Computed values

We ran PBEsol + non-self-consistent spin-orbit coupling on rescaled r2SCAN geometries on an unsupported (100) film with a thickness of 2.37 nm, made of Mo in Im$\bar{3}$m, #229 (15 ML, T = 300 K, I ∥ [011]) (remark: not checked against measurements) and found that its ballistic conductance per width is 24.5 G₀/nm, its ballistic conductance per cross-sectional area is 0.810 ×10¹⁵ S/m², its ratio to the bulk's ballistic conductance per area is 0.662 and its ratio to the bulk's conductivity (at the same constant relaxation time) is 0.399.
When the reaction BBr$_2$I(g) + e⁻ → BBr$_2$⁻(g) + I(g) is calculated with PBE0-D3(BJ)//ωB97X-D3(BJ) (remark: not checked against measurements), the thermochemical threshold energy at 0 K is 1.93 eV.